Calculated properties

Compound	Space group	System	Theory	Density of states within about 0.2 eV of the Fermi level [states/eV per atom]
LaAgAl₃	I4mm	(100) face, film thickness 10.9 Å	r2SCAN+SOC	0.465